DFT results

Crystal & System & Method & Remark & Magnitude of the vacuum-level offset between the two faces [eV] \\
\hline
free-standing (101) slab of tetragonal (P42/nmc) Hf₀.₅Zr₀.₅O₂ with 5 cation layers & indexed with a = 3.6 Å, b = 3.6 Å, c = 5.2 Å, alternating Hf/Zr layers, coverage of 3 HCl per 45 Å² surface cell on each side & r2SCAN+rVV10 & not checked against measurements; it may have no barrier to the lower form; sensitive to the arrangement of H; only metastable & 0.23 \\